DFT results

monoclinic Nb₂WMoC₄ in Cm
functional: rev-vdW-DF2
calculated band gap: 0.0 eV

tetragonal CaIrCoSi₂ in I4̄m2
functional: PET-OMat-S (machine-learned potential)
formation energy: -0.8 eV per atom

monoclinic AuGa₂AlSb₄ in C2/m
functional: DFT-LDA
remark: doubtful: it includes the strain energy of another functional's geometry
formation energy: 0.0 eV per atom

Ge2Al3GaO8 in P1
functional: r²SCAN
mean distance from Al to its 4 nearest neighbours: 1.764 Å

monoclinic Bi₂STeSe in P2/m
functional: r2SCAN+rVV10
lowest optical phonon at the zone centre (negative if imaginary): 37.34 cm⁻¹

K4TeSe in P4/mmm
functional: GGA-PBEsol
formation energy: -1.0 eV per atom

L10 PtMn
functional: GGA-PBEsol
magnetic moment: 0.0 μB per atom

Mg6PtAg in I4/mmm
functional: HSE
remark: without LO-TO splitting
highest zone-center phonon: 276 cm⁻¹

orthorhombic AgSn₂Te₃ in Immm
functional: HSE
density of states within about 0.2 eV of the Fermi level: 0.328 states/eV per atom
shear modulus (Hill average): 18.53 GPa
Young's modulus (Hill average): 49.45 GPa
Poisson's ratio (Hill average): 0.334
longitudinal speed of sound in a polycrystal: 3.273 km/s
transverse speed of sound in a polycrystal: 1.633 km/s

monoclinic Cu₃YAl₂O₆ in C2/m
functional: GGA-PBEsol
volume: 11 Å³ per atom

trigonal CsGaAsH in P3m1, in the CsGaPH lattice
functional: HSE
calculated band gap: 2.1 eV

monoclinic CdZn₃Se₂Te₂ in Pm, -3.6% biaxial strain parallel to (010), zero out-of-plane strain
functional: HSE
mean distance to the nearest neighbour: 2.478 Å
shortest distance from Se to its first shell of neighbours: 2.401 Å
longest distance from Se to its first shell of neighbours: 2.607 Å